According to PBEsol+D3(BJ), a (11-20)-oriented GaInP2 surface (space group P3m1, trigonal) (8.0 Å film) has an ionization energy of 5.41 eV.
At the r2SCAN meta-GGA level, a (001)-oriented diamond-cubic Ge surface (5.7 Å film, hydrogen-capped) shows an ionization energy of 5.27 eV.
At the revPBE+D3(BJ) level, a two-dimensional structure of GaInSe2 (remark: doubtful) shows an ionization energy of 5.92 eV.
At the r2SCAN meta-GGA level, a (11-20)-oriented alpha-GaAgO2 surface (9.0 Å film) shows an ionization energy of 5.39 eV.
According to HSE06 hybrid DFT, a neutral vacancy on the Se sublattice in a sheet of HfSSe (36-atom cell) has an ionization energy of 4.86 eV.
According to DFT (PBE), a two-dimensional structure of GeSe has an ionization energy of 4.58 eV.
As measured, PbS (Fm-3m) has an ionisation energy of 5 eV (photoemission threshold). According to DFT-LDA, a (001)-oriented rock-salt PbS surface (11.7 Å film) has an ionization energy of 4.60 eV.
Measurements on CaF2 (Fm-3m) find an ionisation energy of 11.96 eV (printed as work function, counted from valence band top). According to r2SCAN+D4, a (111)-oriented fluorite CaF2 surface (9.4 Å film) has an ionization energy of 8.50 eV.
According to HSE06@PBE, a (11-20)-oriented Zn4S3Se surface (space group P3m1, trigonal) (7.6 Å film) has an ionization energy of 6.76 eV.
According to DFT (PBE), the (11-20) surface of CuPt-ordered Ga2PAs (space group R3m) (11.8 Å film) has an ionization energy of 5.12 eV.
At the DFT (PBE) level, a (11-20)-oriented AlYN2 surface (space group R3m, rhombohedral) (3.4 Å film) shows an ionization energy of 3.27 eV.
According to vdW-DF2, a sheet of WMoS2Te2 (space group Cm) (1 layer) (remark: doubtful) has an ionization energy of 4.54 eV.